Within AM05, the (11-20) surface plane of NbTiC [R3m] (6.2 Å thick) is found to have a density of states within about 0.2 eV of the Fermi level of 0.991 states/eV per atom. Within PET-MAD-S 1.6+D3(BJ) (machine-learned potential), a neutral Se-on-S antisite (site 2 of 2) in WMo3S4Se4 [P-6m2] (36-atom cell, from the pure elements) is found to have a defect formation energy of 0.43 eV. An In_Si center (next to 3 C and 1 Ge) in ordered Sn0.5Si1.5GeC [P3m1] (sublattice concentration 1/12) was studied in AM05, where its density of states within about 0.4 eV of the Fermi level equals 0.085 states/eV per atom. The (010) surface plane of BiFePb2O6 [C2/m] (8.5 Å thick) was studied in DFT-HSE06 (remark: not the ground state), where its largest spin moment on one atom equals 4.151 μB. Within MACE-MPA-0 (machine-learned potential), InIrZrMg [F-43m] is found to have a bulk modulus of 147 GPa. The (010) surface plane of NbBiO4 [C2/c] (16.8 Å thick) was studied in HISS+SOC (remark: doubtful: it includes the strain energy of another functional's geometry), where its surface energy equals 0.83 J/m2. Within DFT-r2SCAN, a V_Sr^0 center in Pd4Sr2GeAs3 [P-4m2] (calculated in a cell of 30 atoms) is found to have a mean outward shift of the defect site's first shell of neighbours of -0.022 Å and a largest shift of a host atom of 0.081 Å. Al3Co3Nb2TaLi3 [Imm2] was studied in DFT-HSE06, where its calculated band gap equals 1.10 eV. In substituting for Mg in MgSnSb2 [I-42d] (1 in 10) was studied in DFT-HSE06, where its calculated widest gap near the Fermi level equals 0.788 eV and its calculated gap between filled and empty levels equals 0.000 eV. Within DFT-PBEsol, AlCo2MnSc2 [C2/m] is found to have an energy of formation of -0.36 eV/atom. Within PBEsol+U+D3(BJ), Cu substituting for Ga (site 2 of 2) in CaGa4O7 [C2/c] (1 in 8) is found to have a net spin moment of the cell of 2 μB and a largest spin moment on one atom of 0.888 μB. InCuPt2 [P4/mmm] was studied in DFT-PBEsol, where its volume equals 15.2 Å³/atom. Within DFT-r2SCAN, the (100) surface plane of Al2Ti [Pmmn] (4.6 Å thick) is found to have a mean distance to the nearest neighbour of 2.738 Å, a distance between the film's outermost nuclei of 2.944 Å and a shortest distance between two atoms of 2.715 Å. Within DFT-r2SCAN, a Ta_Nb^0 center in Co7Rh2NbTa2 [P4mm] (pure-element reservoirs, 48-atom supercell) is found to have a defect formation energy of -0.28 eV. The (0001) surface of Ba3Sr3Ca [P63/m] (6.9 Å film) was studied in vdW-DF-cx (remark: doubtful: it includes the strain energy of another functional's geometry), where its surface energy equals 0.51 J/m2. TiLaSb2 [P4/nmm] was studied in DFT-r2SCAN, where its density of states within about 0.4 eV of the Fermi level equals 0.679 states/eV per atom. Within r2SCAN+SOC, CaScPt2Al [I-4m2] is found to have a volume of 20.3 Å³/atom. Within DFT-r2SCAN, a (100) film of Cu2CeSi2 (~8 Å thick, outermost Ce replaced by La) is found to have a work function of 3.75 eV. ZrGe2 [P6_222] was studied in DFT-r2SCAN, where its density of states within about 0.4 eV of the Fermi level equals 0.400 states/eV per atom. An In_Cd center in ilmenite SnCdO3 (sublattice concentration 1/8) was studied in DFT-PBEsol, where its substitution energy equals -0.52 eV. The (11-20) surface plane of Pd2Co3Fe [P3m1] (6.5 Å thick) was studied in DFT-HSE06, where its density of states within about 0.2 eV of the Fermi level equals 0.257 states/eV per atom, its spin polarisation near the Fermi level equals -12.51 % and its largest spin moment on one atom equals 3.327 μB. Within DFT-r2SCAN, an In_Ge center in TaYGe [P4/nmm] (sublattice concentration 1/8) is found to have a density of states within about 0.4 eV of the Fermi level of 0.697 states/eV per atom. The (100) surface of CaPdBi [Pnma] (11.1 Å film) was studied in PET-OMat-S (machine-learned potential), where its surface energy equals 0.65 J/m2. The (11-20) surface of YScAu2Ga2 [P-3m1] (6.6 Å film) was studied in r2SCAN+SOC, where its density of states within about 0.2 eV of the Fermi level equals 0.697 states/eV per atom. ordered W0.5Mo0.5Rh [Pmm2] was studied in AM05, where its density of states within about 0.4 eV of the Fermi level equals 0.781 states/eV per atom. The (010) surface plane of GaNi4Ta [C2/m] (3.9 Å thick) was studied in DFT-PBEsol, where its density of states within about 0.2 eV of the Fermi level equals 1.266 states/eV per atom. Within optB88-vdW, a Sc_Mg center in MgB4 [Pnma] (sublattice concentration 1/8) (remark: doubtful: it includes the strain energy of another functional's geometry) is found to have a substitution energy of -0.88 eV. Within HISS+SOC, AuSr2Sb [Fm-3m] is found to have a calculated smallest direct gap of 0.778 eV. RuPbO3 [P2_1/m] was studied in SevenNet-0+D3(BJ) (machine-learned potential) (remark: doubtful: it relaxed to a cell whose proportions differ from the given one's by over 8%), where its energy of formation equals -1.01 eV/atom. Within DFT-r2SCAN, BiSrO3 [R3] is found to have a mean electron mass of 2.21 m_e. A sheet of Sb3AsSe6 [P2_1/m] (2L) was studied in DFT (LDA), where its calculated smallest direct gap equals 0.374 eV. Within DFT-r2SCAN, CaZnW2O8 [I-4] (remark: doubtful) is found to have a hole mass (harmonic mean over directions) of 2.048 m_e.